## HfTaW2Si2 (space group Fmm2), Ti substituting for W, 25% Ti
HSE06 results
density of electronic states g(E) within roughly 0.4 eV on either side of the Fermi level: 0.462 states/eV per atom

## PtPd3 (space group No. 187), Au dopant on a Pt site, 25% Au doping
r2SCAN results
density of electronic states g(E) within roughly 0.4 eV on either side of the Fermi level: 1.623 states/eV per atom

## SnGe (space group No. 8), Si dopant on a Ge site (site 4 of 4), 1 in every 16 substituted
SOGGA results
density of electronic states g(E) within roughly 0.4 eV on either side of the Fermi level: 0.160 states/eV per atom

## Sc2TiGa9 (space group No. 123), Al dopant on a Ga site (site 4 of 4), 1 in every 18 substituted
HSE06 results
density of electronic states g(E) within roughly 0.4 eV on either side of the Fermi level: 0.328 states/eV per atom